* MAX-phase Cr<sub>2</sub>CGe, neutral H<sub>i</sub> center, 32-atom supercell: DFT-PBEsol density of states within about 0.4 eV of the Fermi level 0.944 states/eV per atom